First-principles data

Task: estimate the r2SCAN result for an O vacancy near the interface of amorphous Al2O3 on ZnO(11-20) (5.5 Å into the ZnO from interface 1, at a site bonded to 4 Zn) (remark: one site in one model; the same calculation in HSE06 missed its lab check).
Answer: Et − Ev (+2/0), ZnO 0.66 eV